First-principles data

| formula | space group | case | method | remark | result |
|---|---|---|---|---|---|
| trigonal IrCu3Al6 | P3m1, no. 156 | (11-20) slab, 8.3 Å thick | r2SCAN+SOC | - | D(E) averaged from about 0.2 eV below to about 0.2 eV above EF 0.257 states/eV per atom |
| YSc2In3N6 | Cm | neutral Sc vacancy (site 1 of 2), 24-atom cell | r²SCAN | - | total spin magnetic moment of the cell 3.001 μ_B; maximum local spin moment 0.373 μ_B |
| rhombohedral In2Al5P2As5 | R3m, no. 160 | - | r2SCAN+D3(BJ) | - | calculated width of the largest electronic gap close to EF 1.156 eV; calculated energy of the lowest unoccupied state relative to the highest occupied state 1.156 eV |
| Zr3Pd5 | P4/mmm | neutral Zr-on-Pd antisite (site 2 of 3), 32-atom cell, Zr-rich | MACE-MPA-0 (machine-learned potential) | - | ΔEf 0.44 eV |
| Ti2FeRh5B2 | P4/mbm | neutral B-on-Fe antisite, 40-atom cell, from the pure elements | r²SCAN | - | ΔEf 0.07 eV |
| monoclinic Ag3ICl2Br6 | C2/m, no. 12 | - | PBEsol+D3 | doubtful: it includes the strain energy of another functional's geometry | formation energy -0.36 eV atom⁻¹ |
| rhombohedral Li6UO6 | R-3m, no. 166 | (10-11) slab, 5.2 Å thick | HSE06 | - | calculated E_gap 4.15 eV |
| tetragonal Nb8Ir | I4/mmm, no. 139 | (100) slab, 14.5 Å thick | HSE06 | doubtful: it includes the strain energy of another functional's geometry | surface energy γ 2.97 J/m^2 |
| tetragonal MgPd4Zn3 | P4/mmm, no. 123 | neutral Pd-on-Zn antisite defect (Pd_Zn) (site 2 of 3), 32-atom cell, μi = μi(pure element) | PBEsol | - | ΔEf 0.31 eV |
| T′-La2CuO4 | I4/mmm, no. 139 | - | r2SCAN+D3(BJ)-ATM | doubtful: the average over energy may be far from the value at the Fermi level itself, and can even change the other way | D(E) averaged from about 0.4 eV below to about 0.4 eV above EF 0.143 states/eV per atom |
| MgAuSb | F-43m | (110) surface, 13.7 Å film | HSE06 | - | WF 3.93 eV |
| CdHg2Mg2S4Se | Imm2 | - | PBEsol | doubtful: the cell and its end members may not have kept one structure | excess enthalpy over a mechanical mixture of Imm2 Cd3Mg2S4Se and Imm2 Hg3Mg2S4Se 5.253 meV per atom |